According to PBEsol, Nd-doped antipolar orthorhombic Pbca ZrO2 with 12.5% Nd on the cation sites and 3.12% charge-compensating O vacancies on the O sites (fully relaxed, single Zr28Nd4O62 SQS) (remark: not checked against measurements; the polar phase is strongly distorted) has an E − E_Pca2_1 of 6.6 meV per formula unit.
According to HSE06, Ni_Ga in monoclinic Ga2O3 (charge 0, spin 1/2, on the Ga site with 6 O at a mean 2.00 Å, about C1 symmetry, nucleus: O with 2 Ga at 1.85 to 1.96 Å and 1 Ni at 1.91 Å, 1.91 Å from the atom with the most spin) has a p-projected spin magnetization within the atom's PAW sphere of -0.015 electrons.
According to r2SCAN ΔSCF on r2SCAN+rVV10 geometries, a Cl atom (bonded to Si of the surface) of reacted MoOCl4 (split into Cl3MoO (on Ni and Si) and Cl (on Si)) on clean NiSi(010) surface (indexed in Pnma with b as the shortest axis) (adsorbate coverage of 0.89 per nm²) (remark: its lab check passed, but had no case like this; the thin slab distorts; the surface is metastable, as it has a lower form; other products may be lower) has a Cl 2p3/2 core-level binding energy (CLBE, Fermi-level reference, aligned to one measured peak) of 198.38 eV.
According to LAK on r2SCAN geometries, the P42/mnm phase of SnO2 containing 1.7×10²¹ phosphorus atoms per cm³ in place of 6.25% of its tin atoms (neutral dopants in a periodic supercell, undoped r2SCAN lattice parameters, without SOC) (remark: not checked against measurements) has a Fermi level position above the CBM (pristine host, same electron density, compensating jellium) of 1.542 eV.
At the HSE06 (relaxed in HSE06) + transition-state theory with r2SCAN prefactors level, V_O in a-In-Ga-Zn-O (In:Ga:Zn = 10:1:1) (simulation cell of 177 atoms, sample ID 7) (remark: a learned potential made the glass; not checked against measurements; the highest saddle's energy is only estimated; corrected for the glass's own relaxation) shows an effective activation energy of defect diffusion, charge state +2, 100 to 400 °C of 1.10 eV and a log10 of the Arrhenius prefactor of the diffusivity in cm²/s for charge +2 between 100 and 400 °C of -2.4.
According to ωB97M-V//ωB97X-D3(BJ), gaseous RuI2 (name: ruthenium diiodide) (remark: not checked against measurements; unsure, as CCSD(T) disagrees) has a vertical IE of 9.29 eV.
According to harmonic transition-state theory on RPBE//rev-vdW-DF2, bond scission in adsorbed SiHCl2 yielding SiCl2* + H* on the Si/Ti-terminated (131) plane of the C54 polymorph of TiSi2 (Miller indices for a < b < c) (remark: the barrier may be too low, as DFT didn't follow the whole path) has a log10 of the forward rate coefficient in s⁻¹ at 200 °C of 7.9, a log10 of the forward rate coefficient in s⁻¹ at 300 °C of 8.9, a log10 of the forward rate coefficient in s⁻¹ at 400 °C of 9.6 and a log10 of the reverse rate coefficient in s⁻¹ per surface site at 300 °C, for unit coverages of the reacting species of 5.8.
According to r2SCAN + a Boltzmann size-effect model, orthorhombic ScRuSi ((010) surface orientation, in-plane transport direction orthogonal to [100], no grain boundaries, purely diffuse surface scattering) (remark: not checked against measurements; its bulk resistivity comes from a calculation that missed its lab check) has a square-wire resistivity at 295 K and 5 nm linewidth of 89.1 μΩ cm, a square-wire resistivity at 295 K and 10 nm linewidth of 78.5 μΩ cm and a square-wire resistivity at 295 K and 20 nm linewidth of 73.5 μΩ cm.
According to RPBE//r2SCAN+rVV10, the reaction O-H* + O-Si(SiCl3)Cl2* → (O)2Si(SiCl3)Cl* + HCl (later ligand exchange; following O-H* + Si2Cl6 → O-Si(SiCl3)Cl2* + HCl; the grafted Si is bonded to one O of the surface; SiCl3 = trichlorosilyl) on Si(100)-(2×1):OH,H with one OH and one H per dimer and the OH groups aligned along one side of the row (cell cross-section 1.18 nm² parallel to the surface) (remark: not checked against measurements; includes a rearrangement after desorption; may be largely strain) has an energy of desorption of the gaseous product of -0.84 eV.
According to rev-vdW-DF2//r2SCAN+rVV10, the etch step CF4(g) → CF3 (on 3 Mo) + F (on 3 Mo) (CF4 breaking its C-F bond) on bare Mo(110) (1.12 nm² cell) (remark: not checked against measurements) has an energy of adsorption before the reaction step (negative if bound) of -0.12 eV and a reaction energy ΔEr from the isolated reactants to the product of -1.94 eV.
According to HSE06, polar orthorhombic (Pca21) HfO2 with In on 6.25% of the cation sites and Ta on 6.25% of the cation sites (fully relaxed, single Hf28In2Ta2O64 SQS) (remark: not checked against measurements) has a calculated band gap (counting any defect levels) of 5.43 eV.
At the HSE06 level, Y_Ge in rutile GeO2 (P4_2/mnm) (net charge -1 e) shows a separation between the yttrium atom and each of its 2 nearest oxygen atoms of 2.10 Å, a stretching force constant between yttrium and each of its 2 nearest oxygen atoms of 10.7 eV/Å², an interatomic distance r(Y–O) to the 3rd through 6th closest O atoms of 2.12 Å and an Y–O stretching force constant for the 3rd to 6th nearest O atoms of 10.1 eV/Å².
At the B2GP-PLYP-D3(BJ)//ωB97X-D3(BJ) level, the dissociative (e,2e) reaction of gas-phase MoH2Cl3 leading to neutral MoHCl3 and the H⁺ ion (remark: not checked against measurements) shows a thermochemical reaction threshold ΔE(0 K) of 15.44 eV.
At the rev-vdW-DF2 level, Ga in place of one Al atom 1.1 Å below the Al-terminated Al3Ta(110) surface shows a perpendicular height of gallium measured from the outermost atoms of the clean surface of -0.95 Å, a Δr(Ga) relative to the lattice site of 0.10 Å, a distance between Ga and the closest Al atom of 2.72 Å, a distance between Ga and the closest Ta atom of 2.72 Å, a net Bader charge of Ga of -0.65 e and a largest shift in a host atom's position of 0.02 Å.
At the transition-state theory on ωB97M-V//r2SCAN+rVV10 with a CCSD(T) cluster correction level, the reaction O-H* + SiMe3(OMe) → O-SiMe2(OMe)* + CH4 (first ligand exchange) on hydroxylated (101) surface of α-cristobalite SiO2, 4.9 OH nm⁻², all single silanols (cell cross-section 1.63 nm² parallel to the surface) (remark: r2SCAN+rVV10 missed its lab check on barriers) shows a log10 of the rate constant in s⁻¹ from the adsorbed state at 100 °C of -15.9, a log10 of the rate constant in s⁻¹ from the adsorbed state at 200 °C of -10.1, a log10 of the rate constant in s⁻¹ from the adsorbed state at 300 °C of -6.3 and a log10 of the rate constant in s⁻¹ from the adsorbed state at 400 °C of -3.6.
According to harmonic transition-state theory on optB88-vdW//rev-vdW-DF2, the reaction SiN(CH3)2* → N(CH3)2* + Si* on Ni-terminated δ-Ni2Si(100) (axes b < a < c) (remark: the same calculation in rev-vdW-DF2 missed its lab check on barriers) has a log10 of the forward rate coefficient in s⁻¹ at 200 °C of 3.6, a log10 of the forward rate coefficient in s⁻¹ at 300 °C of 5.1 and a log10 of the forward rate coefficient in s⁻¹ at 400 °C of 6.1.